DyCuGe3 [Cmmm] by DFT-r2SCAN (remark: 4f moments left out) -> magnetic moment 0.0 μB per atom
Mn3F8 [P-1] by r²SCAN+U -> magnetic moment 1.2 μB per atom
NdHfAl2 [P-3m1] by DFT-r2SCAN -> mean atomic volume 22 Å³/atom
ZnGa2O2 [P21/c] by r²SCAN+rVV10 -> magnetic moment 0.0 μB per atom
Ga2HfTaN5 [Pm] by DFT-r2SCAN -> magnetic moment 0.0 μB per atom
Sc3WN5 [Pnma] by DFT-r2SCAN -> mean atomic volume 12 Å³/atom
Ca3RuO5 [P-1] by DFT-r2SCAN -> density 4.27 g/cm3, energy above the convex hull of competing phases 54 meV per atom, energy of cohesion 5.50 eV per atom, electronic density of states at the Fermi level N(E_F) 0.21 per eV per atom
Ba2MoTcO6 [I4/mmm], double counting: following, bands: r2scan, kelvin: 600 by r²SCAN+DMFT at 600 K -> magnetic-ion character at the poorer band edge in DMFT, set to 0 if gapless or if a wide band determines the gap 0.00 %
LaMo3N5 [Pma2] by DFT-r2SCAN -> computed band-gap energy 0.0 eV
MgSbTe [R3m] by r²SCAN+rVV10 -> mean atomic volume 32 Å³/atom
Ag2S [Cmcm] by DFT-r2SCAN -> magnetic moment 0.0 μB per atom
HfTi2O5 [C2/c] by r²SCAN+U (remark: the magnetic order is undecided) -> magnetic moment 0.2 μB per atom
La2Fe3CoGe4 [C222], (130) slab by DFT-r2SCAN -> surface energy 1.2 J m-2
VMn5C3 [P2/m], double counting: fixed, bands: pbesol, kelvin: 600 by PBEsol+DMFT at 600 K with a fixed double counting, paramagnetic -> energy gap from paramagnetic DMFT 0.0 eV, DMFT mass enhancement 3.96, linear specific-heat coefficient γ (DMFT, per f.u.) 144.1 mJ/(mol K²), largest long-lived local moment of the paramagnet along a single axis from dynamical mean-field theory 1.95 Bohr magnetons, largest DMFT instantaneous local moment m_inst along the spin quantisation axis 2.68 Bohr magnetons
Mn4AlSnGe [C2/m] by DFT-r2SCAN -> density 6.31 g/cm3, energy above the convex hull of competing phases 90 meV per atom, energy of cohesion 3.47 eV per atom, electronic density of states at the Fermi level N(E_F) 0.39 per eV per atom
Ba2CuInS4 [P21/c] by DFT-r2SCAN -> density 4.41 g/cm3, energy above the convex hull of competing phases 48 meV per atom, energy of cohesion 4.28 eV per atom
Li7CdMn6Se7Br7 [P3] by r²SCAN+U+rVV10 -> spin-spiral stabilization energy relative to the most stable collinear configuration 2.2 meV per magnetic atom, angular deviation δθ from collinearity for the nearest twisted spin pair in the magnetic spiral 89 deg
CaCu3CoGe2TaO12 [P-1] by DFT-HSE06 -> computed minimum direct band gap 3.61 eV, density 6.90 g/cm3
ZrTiVMn3 [P63mc], (11-21) slab, non-spin-polarized by DFT-PBEsol -> surface energy 3.0 J m-2
BaCoPd4 [P-6m2], (10-11) slab by DFT-PBEsol -> surface energy 1.4 J m-2
Ni3Ga2Sb4 [P4/mmm] by r²SCAN+rVV10 -> mean atomic volume 19 Å³/atom
YCu3Sb3 [P4/nmm] by r²SCAN+rVV10 -> formation energy from the elements -0.4 eV per atom
Fe3VS4 [P63mc] by r²SCAN+rVV10 -> site magnetic moment (max.) 3.20 Bohr magnetons, magnetization 0.00 T, lowest energy among non-FM spin configurations, referenced to FM -226 meV per magnetic atom
LaNiB [P4/nmm] by DFT-r2SCAN -> density 6.24 g/cm3, energy above the convex hull of competing phases 50 meV per atom, energy of cohesion 5.30 eV per atom, electronic density of states at the Fermi level N(E_F) 0.55 per eV per atom
Ni2Pd6Te [Cmmm] by DFT-PBEsol -> formation energy from the elements -0.1 eV per atom
CuAl2Sn2P5 [P1] by r²SCAN+rVV10 -> formation energy from the elements -0.3 eV per atom
SrLa2ZnO5 [Pna21] by DFT-r2SCAN -> density 6.22 g/cm3, energy above the convex hull of competing phases 35 meV per atom, energy of cohesion 5.86 eV per atom
Sc7Ni3P3S5 [Pm] by DFT-r2SCAN -> formation energy from the elements -1.7 eV per atom
Cr2SiO6 [P42/mnm] by DFT-HSE06 -> magnetic moment 0.0 μB per atom
K2PdH4 [I4/mmm] by DFT-r2SCAN -> formation energy from the elements -0.4 eV per atom
Mg5SiP2 [C2/c] by r²SCAN+rVV10 -> formation energy from the elements -0.6 eV per atom
Co3Pd9Te8 [R32] by DFT-r2SCAN -> mean atomic volume 21 Å³/atom